Computed values

1. (101) MgZrAg surface (space group #129), 12.6 Å thick layer: MACE-MPA-0 (machine-learned potential) surface energy 1.2 J/m²
2. Sc4HfAl2 (space group R-3m), (0001) surface, 7.3 Å film: optB88-vdW work function 2.8 eV
3. Ba$_{2}$RuRhGe$_{2}$ (space group #115), nickel incorporated on the rhodium sublattice (NiRh), 1 in every 4 substituted: HSE06 (remark: doubtful: it relaxed to a cell whose proportions differ from the given one's by over 8%) substitution energy 1.1 eV
4. ZrNb2N3 (space group R32), neutral Zr-on-Nb antisite (site 2 of 2), 48-atom cell: HSE06 density of states within about 0.4 eV of the Fermi level 0.263 states/eV per atom
5. In$_{5}$Ga$_{3}$As$_{3}$Sb$_{5}$ (space group #8): HSE06 calculated gap between filled and empty levels 0.000 eV
6. Zn$_{2}$SnSe$_{2}$S$_{2}$ (space group #3): revTPSS onset of strong absorption (10 per μm) 2.295 eV, reflectance at 589 nm 26.54 %, refractive index at 589 nm 3.082, extinction coefficient at 589 nm 0.344, refractive index at 193 nm 2.249, extinction coefficient at 193 nm 2.060
7. (11-20) Ir$_{2}$Rh$_{7}$ surface (space group #162), 7.0 Å thick layer: r²SCAN calculated band gap 0.0 eV
8. (010) RbAu$_{2}$PSe$_{4}$ surface (space group #23), 12.0 Å thick layer: HSE06 ionization energy 5.9 eV
9. Pb$_{2}$ScBiO$_{6}$ (space group #148): SevenNet-l3i5+D3(BJ) (machine-learned potential) volume 14 Å³ per atom
10. TiCo2Pt (space group P4/mmm), Au substituting for Pt, 25% Au: r²SCAN lattice constant a 3.725 Å, lattice constant c 3.737 Å, mean distance from the doped site to its 12 nearest neighbours 2.655 Å
11. In$_{2}$PSb (space group #164): HSE06 (remark: doubtful: it includes the strain energy of another functional's geometry) formation energy 0.0 eV per atom
12. (001) Ni$_{4}$AgS$_{8}$ surface (space group #216), 9.6 Å thick layer: r²SCAN mean distance to the nearest neighbour 2.244 Å, distance between the film's outermost nuclei 7.634 Å, shortest distance between two atoms 2.203 Å
13. orthorhombic beryllium silicon nitride (space group #33), tin incorporated on the beryllium sublattice (SnBe), 1 in every 8 substituted: HSE06 calculated widest gap near the Fermi level 3.232 eV, calculated gap between filled and empty levels 2.073 eV
14. PbCd$_{7}$S$_{8}$ (space group #38), neutral cadmium-site vacancy (VCd) (site 3 of 4), 32-atom supercell, referenced to the pure elements: PET-OMat-S (machine-learned potential) formation energy 2.6 eV
15. SrPdP (space group P-6m2): r²SCAN lattice constant a 4.134 Å, lattice constant c 4.468 Å, density 5.650 g/cm³, mean distance to the nearest neighbour 2.681 Å, shortest distance between two atoms 2.387 Å
16. Sr2PdAuIn4 (space group Amm2): HISS density of states within about 0.4 eV of the Fermi level 0.322 states/eV per atom